Simulation summary

Calculations on SSeTe2Zr2 (space group P3m1) (uniaxially strained by +0.5% along [11-20]) with r2SCAN+D3(BJ) yield a mean strain normal to the load axis of -0.101 %.
Calculations on the aluminum nitride AlN (uniaxially strained by -1% along [0001]) with r2SCAN yield a mean strain normal to the load axis of 0.201 %.
With r2SCAN, we obtain for the calcium lanthanum palladium arsenide CaLaPd2As2 (space group P-3m1) (uniaxially strained by +1.2% along [11-20]) a mean strain normal to the load axis of -0.444 %.
Calculations on the strontium bismuth sulfide SrBi2S6 (space group P-31m) (uniaxially strained by +2% along [1-100]) with r2SCAN yield a mean strain normal to the load axis of -0.833 %.
Calculations on the zinc cadmium selenide ZnCd2Se3 (space group P3m1) (uniaxially strained by -1% along [0001]) with HSE06 yield a mean strain normal to the load axis of 0.301 %.
With r2SCAN, we obtain for the copper titanium telluride Cu4TiTe4 (space group I-42m) (uniaxially strained by +1.5% along [110]) a mean strain normal to the load axis of -0.370 %.
Calculations on the magnesium zinc oxide MgZn3O4 (space group P3m1) (uniaxially strained by +2.25% along [0001]) with r2SCAN yield a mean strain normal to the load axis of -0.742 %.
Calculations on In3SbSe2 (space group I4/mmm) (uniaxially strained by +2.4% along [110]) with PBEsol yield a mean strain normal to the load axis of -0.467 %.
Calculations on C6Mo3Si2Ti (space group P3m1) (uniaxially strained by +0.75% along [0001]) with r2SCAN yield a mean strain normal to the load axis of -0.225 %.
With r2SCAN, we obtain for intermetallic CuAuSn (space group I4/mmm) (uniaxially strained by +4.5% along [110]) a mean strain normal to the load axis of -1.402 %.
With r2SCAN+D3(BJ), we obtain for β-GaS (space group P63/mmc) (uniaxially strained by -0.75% along [0001]) a mean strain normal to the load axis of 0.052 %.
With HSE06, we obtain for Ge3Si11 (space group R3m) (uniaxially strained by +1.6% along [1-100]) a mean strain normal to the load axis of -0.308 %.
With r2SCAN, we obtain for As2Ca3P (space group P-62m) (uniaxially strained by -0.75% along [0001]) a mean strain normal to the load axis of 0.130 %.
Calculations on delta-GaSe (uniaxially strained by +1% along [1-100]) with r2SCAN+D3(BJ) yield a mean strain normal to the load axis of -0.223 %.
Calculations on the titanium zinc indium nitride Ti4ZnInN2 (space group P-6m2) (uniaxially strained by -2% along [1-100]) with r2SCAN yield a mean strain normal to the load axis of 0.437 %.
Calculations on CSi (space group P-6m2) (uniaxially strained by +1% along [11-20]) with r2SCAN+rVV10 yield a mean strain normal to the load axis of -0.199 %.
Calculations on intermetallic Hf2V3Co (space group R-3m) (uniaxially strained by -2% along [11-20]) with r2SCAN yield a mean strain normal to the load axis of 0.695 %.
With r2SCAN, we obtain for the barium lanthanum tin oxide BaLa2SnO6 (space group R3) (uniaxially strained by +3% along [0001]) a mean strain normal to the load axis of -0.682 %.
Calculations on the magnesium zinc telluride Mg5ZnTe6 (space group P-31m) (uniaxially strained by -1% along [0001]) with HSE06 yield a mean strain normal to the load axis of 0.241 %.
With r2SCAN, we obtain for AlSbTeZn (space group R3m) (uniaxially strained by -1% along [1-100]) a mean strain normal to the load axis of 0.258 %.
Calculations on the scandium gallium aluminum nitride ScGaAlN3 (space group I4mm) (uniaxially strained by +1.6% along [001]) with r2SCAN yield a mean strain normal to the load axis of -0.490 %.
Calculations on the yttrium tungsten oxide Y6WO12 (space group R-3) (uniaxially strained by -1.2% along [0001]) with HSE06 yield a mean strain normal to the load axis of 0.328 %.
With r2SCAN, we obtain for AlB2-type B2Mn (space group P6/mmm) (uniaxially strained by +0.75% along [1-100]) a mean strain normal to the load axis of -0.125 %.
With r2SCAN, we obtain for L10 IrMn (space group P4/mmm) (uniaxially strained by +2.25% along [001]) a mean strain normal to the load axis of -0.717 %.
Calculations on CHf2N4 (space group P-3m1) (uniaxially strained by -1% along [0001]) with HSE06 yield a mean strain normal to the load axis of 0.290 %.
With HSE06+D3, we obtain for the lithium iodide LiI (space group P-3m1) (uniaxially strained by +0.5% along [1-100]) a mean strain normal to the load axis of -0.240 %.
With HSE06, we obtain for the sodium silver chloride NaAg4Cl5 (space group I4/mmm) (uniaxially strained by -0.75% along [001]) a mean strain normal to the load axis of 0.283 %.
With r2SCAN, we obtain for wurtzite InAs (space group P63mc) (+1% uniaxial strain along [11-20]) a mean strain normal to the load axis of -0.272 %.
Calculations on CN2Zn (space group I-42d) (uniaxially strained by -1.5% along [110]) with r2SCAN yield a mean strain normal to the load axis of 0.301 %.
With PBEsol, we obtain for the magnesium lanthanum mercury phosphide Mg2LaHgP3 (space group P63/mmc) (uniaxially strained by +2.4% along [11-20]) a mean strain normal to the load axis of -0.674 %.
Calculations on the zirconium indium nitride Zr2InN (space group P63/mmc) (uniaxially strained by +0.75% along [0001]) with r2SCAN yield a mean strain normal to the load axis of -0.218 %.
With r2SCAN, we obtain for BeZn3S4 (space group R3m) (+1.6% uniaxial strain along [1-100]) a mean strain normal to the load axis of -0.437 %.